{"formula": "spinel ZnCr2S4", "sg": "Fd-3m", "xc": "optB86b-vdW", "enthalpy of formation [eV per atom]": -0.8}